r²SCAN+U gives RbCaCrO4 in P2_1/m a computed energy gap of 0.5 eV.

r²SCAN+rVV10 gives Rb2Pd3Se4 in Fddd a hole effective mass along the a axis of 1.2 m₀, a mh* along b of 1.5 m₀ and a m*h,∥c of 11 m₀.

r²SCAN+rVV10 predicts that cadmium phosphorus triselenide in C2/m has a closest P–Se contact distance of 2.19 Å and a closest Cd–Se contact distance of 2.83 Å.

DFT-r2SCAN predicts that Mg2Ni3In in P6_3/mmc has a CIE 1976 lightness of 78, a color coordinate a* of 5, a colour coordinate b* of 7 and a C* value in CIELAB color space of 9.

r²SCAN+rVV10 shifted to the HSE06 gap gives C6H14CuN2O6 in P2_1 a refractive index in the long-wavelength limit of 1.61, an ε∞ of 2.61, a n(589 nm) of 1.63, a double refraction at long wavelengths of 0.124, a birefringence (λ = 589 nm) of 0.137 and a Vd of 45.

DFT-r2SCAN gives NiRh9Ir2 in P4/mmm a shear elastic modulus of 161 GPa, a modulus of elasticity in tension of 407 GPa, a transverse contraction ratio of 0.26, a ρ of 13.9 g/cc, a bulk modulus of 287 GPa and an elastic anisotropy index Aᵁ of 0.26.

DFT-r2SCAN gives RhPt2Ge4 in R-3m a ΔEf of -0.4 eV per atom.

r²SCAN+rVV10 gives SrHfSb2 in R-3m a reflectance at 450 nm of 32 %, a reflectance at 550 nm of 32 %, a reflectance at 633 nm of 47 % and a reflectance at 650 nm of 48 %.